Calculated properties

formula, space group, system, method, substitution energy [eV]
Rh5ZrSi, P4/mmm, "point defect Fe_Rh (11-fold site), 1 of 20 replaced", r2SCAN, 0.64
SnHgCu2S2Te2, C2, "point defect Zn_Cu, 1 of 8 replaced", PBEsol, -0.21